1. Ge5Si9 (P1), neutral Ge vacancy (site 1 of 5), 28-atom cell: mBJ (remark: doubtful: the moment doesn't fit the electron count, so bands are partly filled on this k-mesh) M_tot per cell 0.667 μB, maximum local spin moment 0.139 μB
2. N8 Si3 Zr3 (R3), neutral N vacancy (next to 2 Si), 28-atom cell: DFT-LDA M_tot per cell 1 μB, maximum local spin moment 0.176 μB
3. Sc4InN5 (I4/mmm), Cd substituting for In, 1 in 5: r2SCAN meta-GGA (remark: doubtful) M_tot per cell 0.409 μB, maximum local spin moment 0.065 μB
4. In1 N5 Sc2 Y2 (C2/m), C atom occupying a N lattice site (next to 2 In, 1 Sc and 3 Y), 1 in 15: r²SCAN+D3(BJ) (remark: doubtful) M_tot per cell 1 μB, maximum local spin moment 0.410 μB
5. Ge1 N2 Zn1 (P3m1), Fe atom occupying a Ge lattice site, 1 in 9: DFT-LDA (remark: doubtful: the moment doesn't fit the electron count, so bands are partly filled on this k-mesh) M_tot per cell 4.24 μB, maximum local spin moment 3.510 μB
6. ordered Ga0.8Al0.2Sb (Cm), neutral Sb vacancy (site 3 of 5), 30-atom cell: PBEsol+D3 (remark: doubtful) M_tot per cell 0.332 μB, maximum local spin moment 0.056 μB
7. Mg1 O3 Ti1 (C2/m), neutral Ti vacancy, 30-atom cell: r2SCAN meta-GGA (remark: doubtful) M_tot per cell 4 μB, maximum local spin moment 1.041 μB
8. Cd1 Mg1 O3 Zn1 (P3m1), Cu atom occupying a Zn lattice site (site 1 of 2), 25% Cu: PBEsol+U (remark: doubtful) M_tot per cell 0.207 μB, maximum local spin moment 0.082 μB
9. Al1 La1 O3 (Cmcm), Zn atom occupying an Al lattice site (site 2 of 2), 1 in 6: DFT (PBEsol) M_tot per cell 1 μB, maximum local spin moment 0.177 μB
10. C1 Sn1 (P3m1), N atom occupying a C lattice site (site 1 of 5), 6.67% N: TPSS (remark: doubtful: the moment doesn't fit the electron count, so bands are partly filled on this k-mesh) M_tot per cell 0.588 μB, maximum local spin moment 0.044 μB
11. Al2 As4 In3 P1 (Cm), Sn atom occupying an As lattice site (site 1 of 4), 1 in 12: DFT (PBE) (remark: doubtful: the moment doesn't fit the electron count, so bands are partly filled on this k-mesh) M_tot per cell 0.556 μB, maximum local spin moment 0.085 μB
12. FeSi-type OsSi (P213), neutral Si-on-Os antisite, 32-atom cell: HSE06 hybrid DFT (remark: doubtful) M_tot per cell 0.488 μB, maximum local spin moment 0.154 μB
13. Mg1 Ni1 O2 (R-3m), neutral Mg vacancy, 28-atom cell: PBE+U M_tot per cell 12 μB, maximum local spin moment 1.691 μB
14. tetragonal SrC2 (I4/mmm), La substituting for Sr, 1 in 8: r2SCAN meta-GGA (remark: doubtful: the moment doesn't fit the electron count, so bands are partly filled on this k-mesh) M_tot per cell 0.554 μB, maximum local spin moment 0.034 μB
15. Br1 Cl1 K2 O6 (R3m), neutral Cl vacancy, 70-atom cell: r2SCAN meta-GGA M_tot per cell 1 μB, maximum local spin moment 0.298 μB
16. Al11 Mn4 (P-1), Ti atom occupying a Mn lattice site (site 1 of 2), 1 in 8: DFT (PBE) M_tot per cell 2.942 μB, maximum local spin moment 1.628 μB